Calculations on As2S2Se in R-3m (+1.5% biaxial strain in the (0001) plane, other dimensions held) with HSE06+D3 yield a mean distance to the nearest neighbour of 2.550 Å, a shortest distance from As to its first shell of neighbours of 2.494 Å and a longest distance from As to its first shell of neighbours of 2.772 Å.
With PBEsol, we obtain for CdFe3N4 in Pc (on the lattice of MnFe3N4) a mean distance to the nearest neighbour of 1.781 Å and a mean distance from the Cd site to its 4 nearest neighbours of 2.124 Å.